## Pb2HfTiO6 (I4mm, no. 107)
r2SCAN results
remark: doubtful
electron band mass: 0.96 mₑ